Calculated properties

Formula; Case; Method; Remark; Binding energy (positive if bound) relative to a free H atom and a free F atom (charge 0 before and after) [eV]; Binding energy (positive if bound) relative to a free H atom and a free F atom (Fermi level at the VBM of Si0.75Ge0.25) [eV]; Binding energy (positive if bound) relative to a free H atom and a free F atom (Fermi level at mid-gap of Si0.75Ge0.25) [eV]; Binding energy (positive if bound) relative to a free H atom and a free F atom (Fermi level at the CBM of Si0.75Ge0.25) [eV]
a regular Si-Si bond with added H and F near the interface of SiO2 on Si0.75Ge0.25(001) strained to Si; 1.6 Å into the Si0.75Ge0.25 from interface 1; HSE06; "one site in one model; its depth differs with its charge; not checked against measurements"; 6.72; 6.72; 6.72; 6.72